First-principles data

1. Li2GeVO5 (P4/nmm): r2SCAN+U bulk modulus B 104 GPa
2. Al1 Co2 Tb2(001) slab (Immm): r2SCAN γ<sub>surf</sub> 1.13 J/m²
3. LiMgAlF6 (P321): r2SCAN crystal density 3.19 g cm⁻³, energy relative to the most stable decomposition products -12 meV atom⁻¹, E<sub>coh</sub> 5.08 eV atom⁻¹
4. In2 La1 Pd1(130) slab (Cmcm): r2SCAN γ<sub>surf</sub> 0.88 J/m²
5. Cu1 Sn1 Y1(10-12) slab (P6<sub>3</sub>mc): r2SCAN (remark: on the Cu side of (10−12), next to Cu and Y) DFT-r2SCAN energy of side-by-side CH<sub>4</sub> dissociation products -1.05 eV
6. quaternary Heusler MnCoRhSn (F-43m): r2SCAN transport spin polarisation P<sub>t</sub> (negative for minority spin) 84 %, ω<sub>p</sub>,min over all directions 5.26 eV, largest principal plasma frequency 5.26 eV, ρλ figure of merit 13.3 10⁻¹⁶ Ω m², resistivity–mean free path product along the most favorable axis 13.3 10⁻¹⁶ Ω m², resistivity–mean free path product along the least favorable axis 13.3 10⁻¹⁶ Ω m²
7. Al1 Hf2 Zr1(0001) slab (P6<sub>3</sub>/mmc), slab: large: RPBE DFT (RPBE) adsorption energy for H* -1.054 eV
8. Al1 B2 (P6/mmm): r2SCAN mean atomic volume 8.5 Å³ per atom
9. β-CsCoO<sub>2</sub>: r2SCAN+U mean atomic volume 19.3 Å³ per atom
10. Ce1 Ni1 Pb1(210) slab (F-43m), ISPIN = 1: r2SCAN γ<sub>surf</sub> 1.22 J/m²
11. Ge1 Y2(10-10) slab (P-62m): r2SCAN work function Φ 3.03 eV
12. Ruddlesden-Popper Sr<sub>3</sub>Mo<sub>2</sub>O<sub>7</sub> (I4/mmm), bands: r2scan, kelvin: 300: r2SCAN+DMFT on the frontier bands at 300 K, paramagnetic paramagnetic gap from DMFT on the frontier bands 0.0 eV, long-lived local moment along one axis from paramagnetic DMFT on the frontier bands 0.7 Bohr magnetons
13. ordered Ge<sub>0.25</sub>Si<sub>0.75</sub> (P-4m2): r2SCAN+rVV10 crystal density 3.16 g cm⁻³, energy relative to the most stable decomposition products 7 meV atom⁻¹, E<sub>coh</sub> 4.62 eV atom⁻¹
14. Cu1 In4 Li1(110) slab (I422): r2SCAN (remark: on the second side of (110), C next to Cu, O to In and Li) kinetic barrier to dissociative adsorption of CO<sub>2</sub> gas with the r2SCAN meta-GGA 0.465 eV, DFT-r2SCAN reaction barrier for CO<sub>2</sub> dissociation from the adsorbed molecular precursor 1.17 eV, r2SCAN transition-state energy for CO<sub>2</sub> dissociation 0.47 eV, DFT-r2SCAN energy of side-by-side CO<sub>2</sub> dissociation products 0.34 eV
15. H1 Lu1 O2 (R-3m): an estimate of Ce³⁺'s light (r2SCAN+U ΔSCF and a learned potential's force constants, scaled to measurement) estimated photon energy of 5d → 4f emission from trivalent cerium 2.48 eV
16. Al1 C3 La3 (Pnma): r2SCAN formation energy per atom -0.18 eV atom⁻¹
17. Hf2 S3 (C2/m): r2SCAN bulk modulus B 91 GPa
18. Er1 Pt1 Si1 (Pnma): r2SCAN mean atomic volume 18.1 Å³ per atom
19. Er2 Os1(100) slab (Pnma): r2SCAN γ<sub>surf</sub> 1.15 J/m²
20. Nb5 Ta4 Ti2 (P-1): r2SCAN+rVV10 equilibrium crystal shape (ECS) elongation 1.02, flatness of the Wulff polyhedron 1.01, weighted surface energy of the Wulff shape 2.609 J/m², formation energy ΔE<sub>f</sub> for a 5 nm crystallite 0.387 eV atom⁻¹, Wulff crystal sphericity 0.94
21. Al1 Ge7 Ti4 (I-4m2): PBEsol crystal density 6.45 g cm⁻³, energy relative to the most stable decomposition products -3 meV atom⁻¹, total density of states (TDOS) at E<sub>F</sub> 0.24 per eV per atom
22. Ca1 O9 Sr2 Ti3(110) slab (P4/mmm), atoms: as cut: r2SCAN+rVV10 ionization potential (semilocal DFT) 8.11 eV, CBM depth below vacuum (semi-local functional) 5.83 eV
23. Ba1 Ge2 Li3 (C2/m): r2SCAN formation energy per atom -0.45 eV atom⁻¹
24. Bi1 O2 Zr2 (I4/mmm): r2SCAN+rVV10 mean atomic volume 16.1 Å³ per atom